First-principles data

CaH₂S₂ (space group P-3m1); rVV10; calculated direct band gap: 3.666 eV
Ba2HgSbBi (space group Cmc21), +0.75% biaxial strain in the (001) plane; HSE06; calculated direct band gap: 0.258 eV